Sc2TiB6 in P6/mmm
functional: r²SCAN
volume: 9.5 Å³/atom

LaSeS in Cm
functional: GGA-PBEsol
mean electron effective mass: 0.55 m_e

HfSiO4 in I41/amd
functional: HSE06+BSE
binding energy of the lowest direct exciton: 1.173 eV
energy of the lowest bright exciton: 6.455 eV
refractive index at 589 nm with excitons: 1.934

RuRhZnSn in F-43m
functional: GGA-PBEsol
remark: without LO-TO splitting
highest zone-center phonon frequency: 211 cm-1

ZnAlInTiO6 in R3
functional: GGA-PBEsol
hole mass (harmonic mean over directions): 1.718 m_e
shear modulus (Hill average): 64.77 GPa
Young's modulus (Hill average): 173.1 GPa
elastic constant C11: 300.0 GPa
elastic constant C12: 154.9 GPa
elastic constant C13: 103.0 GPa

wurtzite GaP in P63mc, -1.5% biaxial strain in the (11-20) plane
functional: PET-MAD-S 1.6 (machine-learned potential)
energy relative to the unstrained cell: 5.006 meV/atom
mean in-plane stress, positive in tension: -2.700 GPa

MgLa2 in Cmcm, +0.5% biaxial strain in the (001) plane
functional: r²SCAN
density of states within about 0.2 eV of the Fermi level: 1.114 states/eV per atom
energy relative to the unstrained cell: 0.267 meV/atom
mean in-plane stress, positive in tension: 0.277 GPa

CdZn5SSe5 in Cm
functional: HSE
calculated band gap: 2.24 eV

CsSrP in R-3m
functional: SOGGA
formation energy: -0.40 eV/atom

Ni5Sb in Cmmm
functional: PET-OMat-S (machine-learned potential)
volume: 12.1 Å³/atom

Cu2GaAl2 in P-3m1
functional: GGA-PBEsol
elastic constant C33: 218.8 GPa
elastic constant C44: 44.75 GPa
Drude plasma energy (mean over directions): 6.824 eV
Drude plasma energy (in the basal plane): 7.297 eV
Drude plasma energy (along c): 5.765 eV
resistivity times mean free path, ρλ (mean over directions): 10.74 10⁻¹⁶ Ω m²

TiAu in P4/mmm
functional: PBEsol+SOC
density of states within about 0.2 eV of the Fermi level: 1.183 states/eV per atom
mean Fermi velocity: 4.197 10⁵ m/s

Al4Se4BrClI2 in P1, on the lattice of Al4Te4BrClI2
functional: evGW0@PBEsol
calculated smallest direct gap: 3.930 eV

RbNbF3 in Pm-3m, on the lattice of RbVF3
functional: PET-OMat-S (machine-learned potential)
highest zone-centre vibration of the computed cell: 622.5 cm⁻¹

Ag2HgSiSe3Te in Cm, +1.5% biaxial strain in the (001) plane
functional: HSE
volume: 27.6 Å³/atom

SiSSe in Ima2, +2% biaxial strain in the (010) plane, other dimensions held
functional: PET-OMAD-S+D3(BJ) (machine-learned potential)
remark: doubtful: it relaxed to a cell whose proportions differ from the given one's by over 8%
lowest optical phonon at the zone centre (negative if imaginary): 53.90 cm⁻¹